We ran r²SCAN+rVV10 on the reaction Mg-O + HF → Mg-F + H-O of one molecule with one Mg-O bond in amorphous-phase MgAl₂O₄ (at one 1.96 Å bond picked for a low transition state, with the attacked Mg bonded to 5 O, and the leaving O to 2 Al and 1 Mg at angles of 109° and 133° to the bond, with the molecule beside it, before it reacts) (remark: a learned potential made the glass; other bonds change too) and found that its Bader charge on the attacked Mg atom is 1.69 e, its net Bader charge on the departing O is -1.65 e, its partial charge (Bader) on the molecule's F is -0.82 e and its q_Bader(transferred H) is 0.71 e.